crystal; case; theory; remark; smallest bond length d(O–Al) [Å]; maximum O–Al bond length [Å]; H···acceptor distance of the hydrogen bond accepted from O [Å]
hydroxyl-terminated alpha-Al2O3(0001) with 5.1 terminal and 5.1 bridging OH groups per square nanometer; "surface O atom (bonded to 3 Al; accepting an H bond from O; 2.4 Å below the adsorbate-free surface's top heavy atom) beside intact adsorbed MeOH, coverage 0.73 per nm²"; r²SCAN+rVV10; a bond of the surface opens; 1.77; 1.90; 1.58